DFT results

Within TASK, an O vacancy with added N near the interface of monoclinic HfO2(001) on amorphous SiO2 (0.7 Å into the monoclinic HfO2 from interface 1) (remark: one site in one model; shallow levels aren't counted; includes a wider rearrangement of the stack; a more oxidized form may be more stable) is found to have a thermodynamically stable charge q with EF at EC of monoclinic HfO2 of -1 e.